Simulation summary

With a mean-field microkinetic model on rev-vdW-DF2 (worse than guessing on published processes), we obtain for thermally activated (plasma-free) ALD of RhAl on RhAl(110) exposing both Al and Rh, exposures in the order RhH(PF3)4, AlCl3, H2 (doses: 10 Pa for 2 s then 100 Pa for 10 s then 100 Pa for 10 s, with 5 s purges) (remark: this model missed its lab check; growth from the precursor alone may be false; no growth of RhAl; that may be false, as this functional puts deposition too far uphill; not yet steady) a net areal density of Al atoms added per cycle at 300 °C of 0.014 atoms/nm² and a net areal density of Rh atoms added per cycle at 300 °C of 0.014 atoms/nm².